LiTlO (lithium thallium oxide) (R-3m, No. 166)
functional: LDA
remark: doubtful
hole mass (harmonic mean over directions): 0.806 m_e

Ca2CdBr6 (calcium cadmium bromide) (C2/m, No. 12)
functional: rVV10
hole mass (harmonic mean over directions): 0.793 m_e
shear modulus (Hill average): 9.08 GPa
Young's modulus (Hill average): 23.53 GPa
highest zone-centre vibration of the computed cell: 232.2 cm⁻¹
Poisson's ratio (Hill average): 0.296